Calculations on a neutral boron vacancy (V_B) in AlB3N4 (P-43m) (32-atom cell, from the pure elements) with r2SCAN yield a ΔE_f of 6.78 eV.
With r2SCAN, we obtain for a neutral Sb vacancy in Zr3Ni4Sb2As2 (Fmm2) (33-atom cell, from the pure elements) a ΔE_f of 4.41 eV.
With HSE06+D3(BJ), we obtain for a neutral Au vacancy (site 1 of 2) in AuAsS4 (P-1) (36-atom cell, from the pure elements) (remark: doubtful: it includes the strain energy of another functional's geometry) a ΔE_f of 1.22 eV.
With WC, we obtain for neutral interstitial platinum (Pt_i) in Ge4La3Pt4 (Immm) (33-atom cell, from the pure elements) (remark: doubtful: it includes the strain energy of another functional's geometry) a ΔE_f of -0.05 eV.
Calculations on a neutral tellurium vacancy (V_Te) (site 1 of 4) in Mo3Te8Ti (P-6m2) (36-atom cell, from the pure elements) with r2SCAN+SOC (remark: doubtful: it includes the strain energy of another functional's geometry) yield a ΔE_f of 2.17 eV.
Calculations on neutral interstitial bismuth (Bi_i) in Bi9CaLa2 (P4/mmm) (24-atom cell, from the pure elements) with PET-OMAD-S (machine-learned potential) yield a ΔE_f of 1.72 eV.
Calculations on a neutral germanium vacancy (V_Ge) (site 2 of 4) in CaGe2 (P-3m1) (36-atom cell, Ge-rich) with r2SCAN yield a ΔE_f of 2.31 eV.
Calculations on a neutral palladium vacancy (V_Pd) (site 1 of 3) in CuPd5Sn2 (Pbam) (32-atom cell, from the pure elements) with HSE06 (remark: doubtful: it includes the strain energy of another functional's geometry) yield a ΔE_f of 1.41 eV.
Calculations on a neutral Sr vacancy in Sr2Au4AgSn3 (P-4m2) (30-atom cell, from the pure elements) with SevenNet-0 (machine-learned potential) yield a ΔE_f of 2.55 eV.
Calculations on a neutral Cu interstitial in CaAg2ZnF8 (C2/m) (24-atom cell, from the pure elements) with r2SCAN+D3(BJ) (remark: doubtful: it includes the strain energy of another functional's geometry) yield a ΔE_f of -2.34 eV.
With PBEsol, we obtain for neutral interstitial copper (Cu_i) in Au2Ba8CuRh (P2/m) (24-atom cell, from the pure elements) a ΔE_f of 0.62 eV.
With r2SCAN+D4, we obtain for a neutral O vacancy (next to 1 Al and 3 Mg) in MgLuAlO4 (R3m) (28-atom cell, from the pure elements) a ΔE_f of 7.00 eV.